DFT results

| Compound | Symmetry | Case | Theory | Remark | Result |
|---|---|---|---|---|---|
| Si2 Ta1 Ti1 | Pmc2₁ | - | PBEsol | - | formation enthalpy -0.69 eV/atom |
| alpha-AlAsO₄ | - | +1.5% (0001) biaxial strain, out-of-plane dimension fixed | DD-RSH-CAM | - | theoretical electronic band gap 9.42 eV |
| Au1 Bi1 Na2 | Cmcm | - | optB86b-vdW | doubtful: it includes the strain energy of another functional's geometry | formation enthalpy -0.35 eV/atom |
| Ga2 In1 P3 | I4̄m2 | at a pressure of 2 GPa | GAM | - | wavenumber of the lowest-lying optical phonon at the Brillouin zone centre (negative if imaginary) 79.50 cm^-1 |
| ordered Sc₀.₅Ga₀.₂₅Al₀.₂₅N | P4/mmm | - | LDA | - | theoretical electronic band gap 0.26 eV |
| ordered In₀.₅Al₁.₅NAs | P3m1 | +1% (112̄0) biaxial strain | PBEsol | - | lattice parameter a 3.663 Å; unit cell dimension c 12.25 Å; D_calc 4.400 g cm⁻³; mean nearest-neighbour (NN) spacing 2.162 Å; d_min(N–first shell) 1.885 Å; first-shell N bond distance (max.) 2.200 Å |
| Pt1 Rh2 Ru1 | I4̄m2 | - | LDA | without LO-TO splitting | highest phonon wavenumber at q = 0 (without LO–TO splitting) 234 cm^-1 |
| HfZrNi4B4 | Cmmm | +3.6% shear strain between [001] and [010] | r2SCAN | - | mean nearest-neighbour (NN) spacing 2.064 Å; d_min(B–first shell) 1.766 Å; first-shell B bond distance (max.) 1.777 Å |